Simulation summary

1. C8H8N4O2 (P21/c): DD-RSH-CAM calculated band gap 7.5 eV